Within LAK on r2SCAN geometries, an O atom (bonded to 3 In; 3.34 Å from the defect) at an O vacancy (charge 0; the missing O was bonded to 3 In; nearest metals In at 1.7 Å, In at 1.8 Å, In at 2.8 Å, In at 3.3 Å and In at 3.7 Å) in amorphous In-Zn oxide (In:Zn = 2:1) (remark: such values missed their lab check; a learned potential made the glass) is found to have a ¹⁷O quadrupole coupling C_Q (eQV_zz/h) of 4.28 MHz. Within ωB97M-V//ωB97X-D3(BJ), the gas-phase dissociation Pt(MeCp)Me⁺ → PtMe + MeCp⁺ (remark: not checked against measurements; a ground state's spin is unsure) is found to have a fragmentation energy at 0 K of 3.47 eV. Within optB88-vdW//r2SCAN+rVV10, MoCl5 adsorbed on a full inhibitor layer of butanethiol (bound by BuSH → C4H9S* + ½ H2; 5.6 per nm²) on TiN(100) (clean surface) (A = 1.78 nm² per cell) (remark: not checked against measurements; the adsorbed precursor is ionized, so this holds only at about one per cell; the reference layer relaxed to a lower form) is found to have a molecular adsorption energy (negative if bound) of -1.00 eV. A Si atom (bonded to 4 Si at 2.36 to 2.52 Å; 3.5 Å from the defect's centre; 8.5 Å into the Si from the interface) at a Si vacancy (charge 0; 6.7 Å into the Si from the interface) in a stack of SiO2 film on the Si(110) substrate was studied in HSE06 ΔSCF (remark: atoms' shifts narrowly missed their lab check; one small model of the interface; the frozen core made Si's shifts 12% too large in test molecules), where its Si 2p BE shift (zero at the mean line inside defect-free Si) equals 0.17 eV. Cleavage on the (001) plane of VAl3 (space group I4/mmm) (D022 structure, cut between atomic planes 2.06 Å apart, with Al outermost on one side and V and Al on the other) was studied in PBEsol on rescaled r2SCAN geometries (remark: not checked against measurements; may be of another magnetic state), where its relaxed work of separation W_sep in the 1×1 surface cell (both surfaces combined) equals 4.40 J/m², its sum of the unrelaxed surface energies of the two cleavage faces (γ_1 + γ_2) equals 4.58 J/m² and its σ_max of the rigid traction–separation curve (estimated at the r²SCAN peak position) equals 28.5 GPa. V_Ga–3H near the a-Al2O3/a-InGa3Zn2O8 interface (2.2 Å deep in a-InGa3Zn2O8, measured from interface 1) was studied in HISS (remark: one site in one model; includes a wider rearrangement of the stack; not checked against measurements), where its binding energy of 3 H relative to free atoms (positive = bound), in charge state +2 before and after equals 14.24 eV, its binding energy of 3 H relative to free atoms (positive = bound), in charge state +1 before and after equals 13.28 eV, its binding energy of 3 H relative to free atoms (positive = bound), in charge state 0 before and after equals 13.62 eV, its total binding energy with respect to 3 isolated H atoms (positive = stable), Fermi level at the a-InGa3Zn2O8 valence band edge equals 15.65 eV and its energy released on binding 3 free H atoms, for E_F at mid-gap of amorphous InGa3Zn2O8 equals 13.62 eV. the one-electron reduction of [Ru(SO4)(H2O)5]⁺ to [Ru(SO4)(H2O)5] in aqueous solution (ligand, in any protonation state: sulfate) was studied in ωB97M-V/SMD//B3LYP-D4 with no outer waters and a literature proton hydration energy (remark: this method missed its lab check; the method's mean absolute error on like measurements is 0.49 V; a structure keeps a stray imaginary mode), where its standard half-cell reduction potential versus SHE equals 0.61 V. the Cl-transfer step from adsorbed BHCl2 to the Mo(110) surface, BHCl2* → BHCl* + Cl* was studied in harmonic transition-state theory on rev-vdW-DF2 (remark: this method missed its lab check on barriers), where its log10 of the forward rate coefficient in s⁻¹ at 200 °C equals 12.6, its log10 of the forward rate coefficient in s⁻¹ at 300 °C equals 12.7, its log10 of the forward rate coefficient in s⁻¹ at 400 °C equals 12.7, its log10(k_rev/s⁻¹) at 300 °C, per site at unit coverages equals 3.6 and its log10 of the fraction of gas-phase collisions with the surface that lead to reaction at 300 °C equals 0.0. Within ωB97M-V without VV10//ωB97X-D3(BJ), gaseous InClI (name: chloroiodoindium) is found to have an electric dipole moment of 2.31 D. Within r2SCAN-D4//ωB97M-V, the gas-phase reaction TaHI4 → TaI3 + HI (remark: not checked against measurements; the saddle lies below the separated products; the products need a change of spin) is found to have a single-step enthalpy barrier at 298 K of 211.1 kJ mol⁻¹. Within r2SCAN-D4//ωB97X-D3(BJ), the gas-phase EI fragmentation pathway BH2(CO) + e⁻ → BH(CO) + H⁺ + 2e⁻ (remark: not checked against measurements) is found to have a thermodynamic energy threshold E_thr at 0 K of 17.30 eV. Within r2SCAN+rVV10, N2H4 adsorbate on Si(111) with a complete Si–H termination layer (not dissociated, surface concentration 0.87E14 cm-2) is found to have a net QTAIM charge of the adsorbate of 0.01 e and a vacuum level shift ΔE_vac due to adsorption of -0.38 eV. an added Mg atom in a-Ta2O5 (q = +2, mean over supercells) was studied in r²SCAN (remark: a learned potential made the glass), where its Mg Bader charge, transition-state configuration of migration equals 1.77 e, its saddle-point net spin moment for migration equals 0 μB, its d_NN(Mg) at the migration transition state equals 1.96 Å and its distortion energy of the amorphous matrix at the saddle point for migration equals 2.23 eV. The reaction [CH3O3S]* + Mo(CO)6 → [CH3O3S]Mo(CO)5* + CO at a full inhibitor layer of methanesulfonic acid (bound by MeSO3H + OH* → CH3SO3* + H2O; 3.4 per nm²), less one molecule per cell, on amorphous SiO2 with 4.1 OH per nm² (1.45 nm² cell, gas at 10 Pa) was studied in transition-state theory on ωB97M-V//r2SCAN+rVV10 (remark: not checked against measurements; one patch of a glass that a learned potential made; the slab has a lower form; with estimated vibrations), where its log10(net TOF / s⁻¹) at 150 °C, without competing reactions equals -7.5, its log10(net TOF / s⁻¹) at 250 °C, without competing reactions equals -6.0 and its log10(net TOF / s⁻¹) at 350 °C, without competing reactions equals -4.9. Within rev-vdW-DF2//r2SCAN+rVV10, the reaction O-[C4H12NSi]* + HfCp(NMe2)3 → O-Hf(C5H5)(NMe2)2* + [C4H12NSi]NMe2 (HfCp(NMe2)3 = (cyclopentadienyl)tris(dimethylamido)hafnium) at a full inhibitor layer of bis(dimethylamino)dimethylsilane (bound by SiMe2(NMe2)2 + H* → SiC4H12N* + C2H7N; 1.7 per nm²), less one molecule per cell, on non-crystalline HfO2 with 6.7 surface OH groups per square nanometer (A = 1.19 nm² per cell) (remark: not checked against measurements; one patch of a glass that a learned potential made) is found to have a reaction energy from the separated reactants to the adsorbed products of -1.01 eV and an overall reaction energy, separated reactants to separated products of 0.08 eV. the AlCl3 adsorption complex on clean Cu(111) (not dissociated, surface concentration 1.14E14 cm-2) was studied in r2SCAN+rVV10 (remark: this method missed its lab check; counts from the monomer, though the vapour can be largely dimers), where its ΔE_ads (negative means binding) equals -1.62 eV. the reaction Ni(CH3CH(CH2)CH3)(tmeda)Cl* + H* → Ni(tmeda)Cl* + CH3CH(CH3)CH3* on Al/Ni-terminated NiAl(110) (tmeda: tetramethylethylenediamine) was studied in r2SCAN+rVV10//rev-vdW-DF2 (remark: the same calculation in rev-vdW-DF2 missed its lab check; further bonds break past the saddle), where its barrier height from the separately adsorbed reactants equals 0.76 eV. the gas-phase reaction AlH2(dmap) → AlH(dmap) + H (dmap: 1-dimethylamino-2-propoxide) was studied in RPBE//PBE0-D3(BJ) (remark: not checked against measurements), where its molar reaction enthalpy at 298 K equals 337.2 kJ mol⁻¹. Within LC-ωPBE-D3(BJ)/SMD//B3LYP-D4, the aqueous reaction CH3C(O)OOH + H16OSi10 (SMILES O[SiH]1[SiH]2[SiH2][SiH]3[SiH2][SiH]([SiH2]2)[SiH2][SiH]1[SiH2]3) → CH3COOH + H16O2Si10 (SMILES O[Si]1(O)[SiH]2[SiH2][SiH]3[SiH2][SiH]([SiH2]2)[SiH2][SiH]1[SiH2]3) (pure water as a continuum only, non-dissociated solutes at 1 mol/L) (remark: checked against only a few measurements) is found to have a G(products) − G(reactants) at 25 °C of -437.3 kJ mol⁻¹. Within r²SCAN, an O atom (bonded to 2 In and 1 Ga; 3.96 Å from the defect) at interstitial H (charge -1; as a hydroxyl; nearest metals Ga at 2.5 Å, Ga at 2.5 Å, In at 2.5 Å, In at 2.6 Å and In at 2.7 Å) in amorphous In-Ga-O with In:Ga = 3:1 (remark: not checked against measurements; a learned potential made the glass; metals trap two of the electrons, and in HSE06 such forms are almost never as stable as charge +1; without the cell's charged background, about 0.2 eV higher per unit of positive charge; with the core hole its sign may differ) is found to have an initial-state O 1s core-level shift (CLS) from the mean O binding energy in the defect-free film of 0.33 eV and a ΔE_B(O 1s, initial state) with respect to the same site in the defect-free cell of -0.01 eV. Within ωB97M-V without VV10//ωB97X-D3(BJ), gaseous V(OMe)3 (name: trimethoxovanadium) is found to have an electric dipole moment of 2.22 D. A Ga atom (bonded to 4 O at 1.85 to 1.89 Å) in InGaZnO4 (amorphous, quench rate = 270 K/ps) (defect-free, melt-quenched sample 6) was studied in LAK on r2SCAN geometries (remark: such values missed their lab check; a learned potential made the glass), where its ⁷¹Ga quadrupolar coupling constant C_Q equals 21.4 MHz. Within r2SCAN+rVV10, Al–Sc co-doped polar o-phase HfO2 (Pca2_1) with Al on 6.25% and Sc on 6.25% of cation sites, compensated by vacancies on 3.12% of O sites (unstressed, one Hf28Al2Sc2O62 SQS, uniform polarization inversion, polar → tetragonal → reversed polar) (remark: not checked against measurements; the tetragonal structure is distorted) is found to have an energy barrier for polarization reversal of 33.5 meV per formula unit, a reaction energy of polarization switching, E_final − E_initial, without dopant rearrangement of -6.2 meV per formula unit and a P_s along c (ΔP/2) of 41.4 μC/cm2. Within scalar-relativistic r2SCAN, an isolated pair of neutral Kr and Bi atoms (lowest electronic state found, spin-unrestricted) is found to have a number of unpaired electrons (n_α − n_β) at r = 0.8 Å of 1, a number of unpaired electrons (n_α − n_β) at r = 0.9 Å of 1, a number of unpaired electrons (n_α − n_β) at r = 1 Å of 1, a number of unpaired electrons (n_α − n_β) at r = 1.1 Å of 1, a number of unpaired electrons (n_α − n_β) at r = 1.2 Å of 1 and a number of unpaired electrons (n_α − n_β) at r = 1.3 Å of 1. Within RPBE//r2SCAN+rVV10, the reaction Si(nPr)(OMe)3 → C6H15O3Si* + H* (by C-H scission; Si(nPr)(OMe)3 = trimethoxy(propyl)silane) on pristine Ru(0001) (A = 1.01 nm² per cell) (remark: r2SCAN+rVV10 missed its lab check on barriers) is found to have a barrier height measured from the adsorbed state of 0.83 eV and a transition-state energy referenced to the reactants at infinite separation of 1.44 eV. Within r²SCAN, an excess nitrogen atom in a-TiSi (in one cell, at the most stable site, with nearby atoms Si 1.84, Ti 2.01, Ti 2.05, Ti 2.13, Ti 2.18, Ti 2.51 Å away) (remark: a learned potential made the glass) is found to have a Bader charge on N of -1.98 e, an est. partial vol. of N of 3.8 Å3 and a max. displacement u_max of the host atoms (reached by Si) of 1.44 Å. Within RPBE//rev-vdW-DF2, H transfer to the surface, AlH2(N(CH3)2)* → AlH(N(CH3)2)* + H*, on Al-terminated Al3Ti(110) is found to have a forward barrier E_a,fwd, referenced to the adsorbed reactant of 0.40 eV and a transition-state level on the energy profile, with the gas-phase reactant as zero of -1.01 eV. the decomposition of chemisorbed or physisorbed CH3CHCH to surface-bound CH2CHCH and H on Al/Ir-terminated IrAl(110) was studied in RPBE//rev-vdW-DF2 (remark: not checked against measurements), where its energy change of the surface reaction, each species adsorbed on its own equals 0.19 eV. Within B2GP-PLYP-D3(BJ)//ωB97X-D3(BJ), the gas-phase dissociative ionization e⁻ + n-C3F7OCH3 → CF3CF2CF2OCH2⁺ + H + 2 e⁻ (parent molecule: heptafluoropropyl methyl ether) (remark: this method's mean absolute error is over its lab check's limit) is found to have a thermodynamic energy threshold E_thr at 0 K of 12.24 eV. Within RPBE, a 2-atom Sb cluster on the bare (001) surface of tetragonal, β-Mo2N-type W2N (lowest-energy isomer identified, without surface reaction) (remark: the same calculation in r2SCAN+rVV10 missed its lab check; the surface is metastable, as it has a lower form) is found to have a binding energy per atom relative to isolated adatoms (positive = bound) of -1.05 eV, an energy to remove one atom from the cluster as an isolated adatom of -2.09 eV and an average binding energy per atom of the supported cluster, free-atom reference (positive = bound) of 3.15 eV. Within r²SCAN, platinum (space group Fm-3m) ((111)[11-2] shear loading, all other σ_ij = 0) (remark: a lower, probably false magnetic state was set aside; run without spin, though a magnetic state lies lower at the highest stress) is found to have an energy increase ΔE relative to the unsheared crystal at 1.4% shear strain of 0.4 meV/atom, an energy increase ΔE relative to the unsheared crystal at 2.4% shear strain of 1.1 meV/atom, an energy increase ΔE relative to the unsheared crystal at 3% shear strain of 1.6 meV/atom, an energy increase ΔE relative to the unsheared crystal at 3.5% shear strain of 2.0 meV/atom, an energy increase ΔE relative to the unsheared crystal at 4.4% shear strain of 2.9 meV/atom and an energy increase ΔE relative to the unsheared crystal at 5.2% shear strain of 3.8 meV/atom. Within r2SCAN+rVV10//rev-vdW-DF2, a MeCp adlayer on the Rh(211) surface (in-plane cell area 1.07 nm²) (remark: not checked against measurements; a forced packing, past saturation; the slab's lower magnetic state isn't used) is found to have a mean reaction energy per adsorbate for forming the adlayer from CH4(g) and H2(g), at 3.7 nm⁻² of 5.53 eV, a mean reaction energy per adsorbate for forming the adlayer from CH4(g) and H2(g), at 4.7 nm⁻² of 6.26 eV and a mean reaction energy per adsorbate for forming the adlayer from CH4(g) and H2(g), at 5.6 nm⁻² of 6.70 eV.